## otherwise clean Si(001)-2×1, reaction SiH2* → SiH* + H* (decomposition of an adsorbed fragment; the group's H moves to a surface Si atom that is bonded to its site) bridging neighbouring atoms of two dimers in one row (Si and Si), 2.36 nm² cell
HSE06-D3(BJ)//r²SCAN+rVV10 results
remark: r2SCAN+rVV10 missed its lab check on barriers; the reference surface relaxed to a lower form
activation energy: 1.14 eV
reverse reaction barrier: 0.93 eV